Calculated properties

Q: What does TM give for Pt incorporated on the Ni sublattice (PtNi) in Rh7Ni2 [P-31m, No. 162] (1 out of 6) (remark: doubtful: it includes the strain energy of another functional's geometry)?
A: The substitutional energy is -0.34 eV.

Q: What does r2SCAN+rVV10 give for a neutral Mg vacancy defect (VMg) (site 1 of 2) in Mg2Cd4SeTe5 [Pmm2, No. 25] (24-atom simulation cell) (remark: doubtful: the moment doesn't fit the electron count, so bands are partly filled on this k-mesh)?
A: The calculated largest eigenvalue gap in the neighborhood of the Fermi level is 1.162 eV and the calculated energy of the lowest unoccupied state relative to the highest occupied state is 0.000 eV.

Task: estimate the PBEsol result for a neutral Ca vacancy (11-fold site) in Ca3Mg2Ga4 [C2/m] (27-atom cell).
Answer: average outward breathing displacement of the defect's nearest neighbours -0.339 Å and maximum host-atom displacement 1.404 Å

Task: estimate the r2SCAN result for Sc2BiSe [C2/m, No. 12].
Answer: density of states within about 0.4 eV of the Fermi energy 0.504 states/eV per atom, Hill shear modulus 44.88 GPa, polycrystalline Young's modulus (Hill) 111.8 GPa, ν (Hill average) 0.245, longitudinal acoustic velocity (polycrystalline average) 4.469 km/s and aggregate shear-wave velocity VS 2.596 km/s